DFT results

second intermediate in the aqueous cleavage of the Si-Si bond of SiF3-Si(OH)3 (a cluster model of silicon) by HF, 3 further explicit waters, etchant at 1 mol/L, associative path; at this point: with the bond broken and a new group on the center / ωB97M-V/SMD//B3LYP-D4 / intrinsic atomic orbital charge on the central Si: 2.06 e / intrinsic atomic orbital charge on the leaving Si: 0.89 e / Si-O Wiberg bond order (new bond): 0.69
the third transition state in the aqueous cleavage of the Si-Ge bond of SiH2(GeH3)-GeH3 (a cluster model of SiGe) by OH⁻, 1 further explicit water, etchant at 1 mol/L, associative path; at this point: H transfer / ωB97M-V/SMD//B3LYP-D4 / intrinsic atomic orbital charge on the central Si: 0.90 e / intrinsic atomic orbital charge on the leaving Ge: -0.08 e
the fourth transition state in the aqueous cleavage of the Si-Si bond of SiHF-Si on an edge of a ten-atom cage cut from silicon and capped with H, as on a (100) face (a cluster model of silicon) by F⁻ with NH4⁺, 3 further explicit waters, etchant at 1 mol/L, its parts already together, associative path; at this point: H transfer / ωB97M-V/SMD//B3LYP-D4 / intrinsic atomic orbital charge on the central Si: 1.33 e / intrinsic atomic orbital charge on the leaving Si: -0.22 e
second reaction intermediate of aqueous-phase cleavage of Si(SiH3)F2-SiH3, a silicon cluster model, at the Si-Si bond by the HF2⁻ anion, 2 further explicit waters, etchant at 1 mol/L, associative path; at this point: with the bond broken and a new group on the center / ωB97M-V/SMD//B3LYP-D4 / intrinsic atomic orbital charge on the central Si: 1.65 e / intrinsic atomic orbital charge on the leaving Si: -0.24 e
second intermediate in the aqueous cleavage of the Si-Si bond of SiF3-SiH3 (a cluster model of silicon) by OH⁻ with N(CH3)4⁺, 3 further explicit waters, etchant at 1 mol/L, its parts already together, associative path; at this point: with the bond broken and a new group on the center / ωB97M-V/SMD//B3LYP-D4 / intrinsic atomic orbital charge on the central Si: 2.11 e / intrinsic atomic orbital charge on the leaving Si: -0.30 e / Si-O Wiberg bond order (new bond): 0.90
second reaction intermediate of aqueous-phase cleavage of Si(SiH3)(OH)2-SiH3, a silicon cluster model, at the Si-Si bond by the OH⁻ anion, 6 further explicit waters, etchant at 1 mol/L, associative path; at this point: with the bond broken and a new group on the center / ωB97M-V/SMD//B3LYP-D4 / intrinsic atomic orbital charge on the central Si: 1.51 e / intrinsic atomic orbital charge on the leaving Si: -0.27 e
the second intermediate in the aqueous cleavage of the Si-Si bond of SiH3-SiH3 (a cluster model of silicon) by OH⁻, 2 further explicit waters, etchant at 1 mol/L, associative path; at this point: with the bond broken and a new group on the center / ωB97M-V/SMD//B3LYP-D4 / intrinsic atomic orbital charge on the central Si: 1.02 e / intrinsic atomic orbital charge on the leaving Si: -0.27 e / Si-O Wiberg bond order (new bond): 0.75